* triclinic CdHg2Zn2Te5 (P1), point defect Li_Zn (site 2 of 2), substitution level 1/6: BLYP (remark: doubtful: it includes the strain energy of another functional's geometry) energy of substitution -0.54 eV
* Sc2AgAl2 (P4/mbm), Cd substituting for Ag, 1 in 6: HSE06 energy of substitution -0.06 eV
* hexagonal Au2Ag7 (P-62m), point defect Zn_Ag (11-fold site), substitution level 1/21: r2SCAN energy of substitution -0.20 eV
* NaCl-type ScP, point defect S_P, substitution level 1/27: r2SCAN+SOC (remark: doubtful: it includes the strain energy of another functional's geometry) energy of substitution -1.60 eV
* α2-Ti3Al, point defect Ni_Ti, substitution level 1/18: LDA (remark: doubtful: it includes the strain energy of another functional's geometry) energy of substitution 0.35 eV
* tetragonal HfGaAl2 (I4/mmm), point defect Si_Al, substitution level 1/18: r2SCAN energy of substitution -0.03 eV
* monoclinic In3P2Sb (P21), point defect Sn_Sb, substitution level 1/4: PBEsol (remark: doubtful) energy of substitution 0.55 eV
* tetragonal SnSe (I4/mmm), point defect Br_Se, substitution level 1/18: r2SCAN energy of substitution 0.04 eV
* monoclinic ReO2F3 (P21/c), point defect Mo_Re, substitution level 1/8: rVV10 energy of substitution 0.55 eV
* monoclinic In4Ga3P3As4 (Cm), point defect Sn_In (next to 3 As and 1 P), substitution level 1/12: PBEsol (remark: doubtful) energy of substitution 0.53 eV
* Sc4CoAl3 (P4/mmm), Ru substituting for Co, 1 in 4: optPBE-vdW energy of substitution -0.64 eV
* α-PbO2 (Pbcn), point defect Cl_O, substitution level 1/16: GAM energy of substitution 0.63 eV
* monoclinic Ba3Mg2As4 (C2/m), point defect Sr_Ba (6-fold site), substitution level 1/12: r2SCAN energy of substitution 0.02 eV
* Au4In3Sb (Pmm2), Ag substituting for Au (next to 2 Au, 3 In and 4 Sb), 1 in 16: SCAN+rVV10 (remark: doubtful: it includes the strain energy of another functional's geometry) energy of substitution 0.50 eV
* monoclinic GeSiC3 (Cm), point defect P_C (site 6 of 6), substitution level 1/18: HSE06 energy of substitution -0.60 eV
* rhombohedral AuAg3In (R3m), point defect Zn_In, substitution level 1/7: BEEF-vdW (remark: doubtful: it includes the strain energy of another functional's geometry) energy of substitution -0.22 eV